Calculated properties

Within r²SCAN, TiAl2 (Cmmm) (+6.75% shear strain between [001] and [010]) is found to have a density of states within about 0.2 eV of the Fermi energy of 0.419 states/eV per atom, a total energy per atom referenced to zero strain of 24.45 meV/atom and a shear stress of 7.423 GPa.
Within r²SCAN, Nb2W4Mo3 (P-3m1) is found to have a density of states within about 0.2 eV of the Fermi energy of 0.438 states/eV per atom.
ordered Hf0.5Ti0.5S0.5Se1.5 (Pm) was studied in TM, where its density of states within about 0.2 eV of the Fermi energy equals 0.090 states/eV per atom.
NbAu (P4/mmm) (+2% biaxial strain in the (001) plane) was studied in rSCAN, where its density of states within about 0.2 eV of the Fermi energy equals 0.698 states/eV per atom and its average vF equals 5.754 10⁵ m/s.
Within r2SCAN+rVV10, TiNi2Si6 (P-3m1) is found to have a density of states within about 0.2 eV of the Fermi energy of 0.361 states/eV per atom.
Within GGA-PBEsol, K2BaPtO4 (I-4m2) (remark: doubtful: a missing or small moment may come from starting with too little spin, or none) is found to have a density of states within about 0.2 eV of the Fermi energy of 1.373 states/eV per atom.
V3B4 (Immm) (+4.5% shear strain between [001] and [010]) was studied in LAK, where its density of states within about 0.2 eV of the Fermi energy equals 0.378 states/eV per atom.
MgLaNi2Ga2 (P-3m1) (+0.8% biaxial strain in the (0001) plane) was studied in TPSS, where its density of states within about 0.2 eV of the Fermi energy equals 0.627 states/eV per atom.
MgScAl6 (P4/mmm) was studied in revTPSS, where its density of states within about 0.2 eV of the Fermi energy equals 0.402 states/eV per atom.
CoPtPd2Si4 (Pm) was studied in GGA-PBEsol, where its density of states within about 0.2 eV of the Fermi energy equals 0.277 states/eV per atom.
AuAgIn2 (P3m1) was studied in WC, where its density of states within about 0.2 eV of the Fermi energy equals 0.389 states/eV per atom and its average vF equals 8.053 10⁵ m/s.
Zr2PdNi3In2 (P-4m2) was studied in DFT-LDA, where its density of states within about 0.2 eV of the Fermi energy equals 0.755 states/eV per atom.
Cu2HgSiSeTe3 (Cm) (+1% biaxial strain in the (100) plane) was studied in WC, where its density of states within about 0.2 eV of the Fermi energy equals 0.020 states/eV per atom.
Within GGA-PBEsol, ZrRuCo4 (F-43m) (-1% biaxial strain in the (001) plane) is found to have a density of states within about 0.2 eV of the Fermi energy of 1.121 states/eV per atom, a spin polarisation in the vicinity of the Fermi level of -55.46 %, a maximum atom-resolved spin moment of 1.431 μB, a total energy per atom referenced to zero strain of 2.732 meV/atom and a mean in-plane normal stress in the tension-positive convention of -3.399 GPa.
Pb2RuTaO6 (P4/mmm) (-1% biaxial strain in the (110) plane) was studied in AM05, where its density of states within about 0.2 eV of the Fermi energy equals 0.379 states/eV per atom, its spin polarisation in the vicinity of the Fermi level equals -19.59 % and its maximum atom-resolved spin moment equals 0.495 μB.
ordered La2Rh2In0.5Ga0.5 (C2/m) was studied in GGA-PBEsol, where its density of states within about 0.2 eV of the Fermi energy equals 0.784 states/eV per atom.
Within GGA-PBEsol, FeNiSe2 (Pnnm) is found to have a density of states within about 0.2 eV of the Fermi energy of 0.764 states/eV per atom, a spin polarisation in the vicinity of the Fermi level of -26.48 % and a maximum atom-resolved spin moment of 1.888 μB.
Within HLE17, SrCuO2 (Cmmm) is found to have a density of states within about 0.2 eV of the Fermi energy of 0.444 states/eV per atom.
Nb3Mo3PbGe (R3) (+3% uniaxial strain along [0001]) was studied in HSE, where its density of states within about 0.2 eV of the Fermi energy equals 0.327 states/eV per atom, its total energy per atom referenced to zero strain equals 10.42 meV/atom and its stress along the uniaxial loading direction (positive for tension) equals 6.600 GPa.
BaAu2Si (R3m) was studied in vdW-DF2, where its density of states within about 0.2 eV of the Fermi energy equals 0.554 states/eV per atom and its average vF equals 4.972 10⁵ m/s.
VNi6Si (P4/mmm) was studied in GGA-PBEsol, where its density of states within about 0.2 eV of the Fermi energy equals 0.769 states/eV per atom, its Voigt–Reuss–Hill shear modulus equals 111.7 GPa, its modulus of elasticity (Hill average) equals 289.9 GPa, its elastic stiffness coefficient c11 equals 342.6 GPa, its elastic stiffness coefficient c12 equals 184.2 GPa and its elastic stiffness coefficient c13 equals 190.5 GPa.
Within r²SCAN, ZnIn5 (Cmmm) is found to have a density of states within about 0.2 eV of the Fermi energy of 0.393 states/eV per atom.
ordered Mo0.5W0.5CuRh (Imm2) was studied in r²SCAN, where its density of states within about 0.2 eV of the Fermi energy equals 0.960 states/eV per atom.
Within GGA-PBEsol, Y2ZnSi (P4/mmm) (remark: doubtful) is found to have a density of states within about 0.2 eV of the Fermi energy of 0.468 states/eV per atom.